Calculated properties

1T-HfSe2 (space group P-3m1), temperature: 300, carriers: electrons, doping: 19
functional: strained cells' stresses (r²SCAN+D4)
longitudinal modulus CL as entered in AMSET: 60 GPa

Mg7Ga (space group P-6m2)
functional: DFT (r2SCAN)
E_f: -0.01 eV atom⁻¹

ordered Hf0.9375Ti0.0625O2 (space group Cm)
functional: DFT (r2SCAN)
G-modulus: 100 GPa
Young modulus: 263 GPa

K2TiO3 (space group Cmcm), (221) surface
functional: DFT (r2SCAN)
γ_surf: 0.57 J/m²

clinoenstatite (MgSiO3)
functional: DFT (r2SCAN)
static εr: 6.9
lab value: static permittivity = 6 (clinoenstatite)

Ba3CdTa2O9 (space group P-3m1)
functional: hybrid DFT (HSE06)
theoretical Eg (direct): 5.28 eV

LiLa3MnO7 (space group P2_1/m)
functional: r²SCAN+U
G-modulus: 78 GPa
Young modulus: 195 GPa

Nb2VC2 (space group C2/m)
functional: DFT (PBEsol)
G-modulus: 140 GPa
Young modulus: 352 GPa